Calculated properties

crystal & system & functional & remark & core-level Pd 3d5/2 binding energy (from the Fermi level, calibrated to one measured line) [eV] & core-level Pd 3d5/2 binding-energy shift (relative to the substrate's own line) [eV] \\
\hline
Pd(111) (clean surface) & surface Pd atom (bonded to 9 Pd, and to N of the adsorbate; 0.1 Å above the adsorbate-free surface's top heavy atom; one of 2 alike) beside the adsorbed product of the step N2H4 → NHNH2* + H* (N2H4 dissociates at a bond to H), surface coverage 0.95 nm⁻² & RPBE ΔSCF on r2SCAN+rVV10 geometries & the product may have lower forms & 335.51 & 0.42 \\